Computed values

* rutile VO2 (P42/mnm): DFT-HSE06 density of states within about 0.4 eV of the Fermi level 0.028 states/eV per atom, spin polarisation near the Fermi level 99.92 %, largest spin moment on one atom 0.891 μB
* MgTiZn<sub>2</sub> (P4/mmm, #123), neutral antisite Ti on the Zn sublattice, calculated in a cell of 32 atoms: r2SCAN+rVV10 density of states within about 0.4 eV of the Fermi level 0.619 states/eV per atom
* VCo<sub>5</sub>Cu<sub>2</sub> (I4/mmm, #139): DFT-r2SCAN (remark: doubtful) density of states within about 0.4 eV of the Fermi level 0.774 states/eV per atom, spin polarisation near the Fermi level -55.68 %, largest spin moment on one atom 1.703 μB
* ordered Mg<sub>0.75</sub>Cd<sub>0.25</sub>HfBi (Amm2, #38): EV93 density of states within about 0.4 eV of the Fermi level 0.468 states/eV per atom